Calculated properties

compound, symmetry, case, theory, DOS(E_F) [states/eV per atom]
PdNi3Ge4, Pm, at 5 GPa, GGA-PBEsol, 0.259